First-principles data

We ran optB86b-vdW on parallel bilayer BN on the sliding pathway with initial state Ab Bc and final state Ab Ca (under a normal load of 0.5 GPa, stacking sequence read from the bottom, uppercase = anion) (remark: not checked against measurements; this method probably binds layers somewhat too strongly) and found that its sliding barrier ΔE is 5.07 meV per unit cell and its area-normalized sliding barrier is 0.928 meV/Å^2.

We ran r2SCAN+rVV10 on a bilayer of PtSSe (S-Pt-Se from the bottom) sliding from AbC AbC to AbC BcA stacking (sites lettered from the bottom, anions in capitals) (remark: not checked against measurements) and found that its sliding barrier relative to AbC BcA stacking is 12.84 meV per unit cell and its peak interlayer shear stress out of AbC AbC stacking is 712 MPa.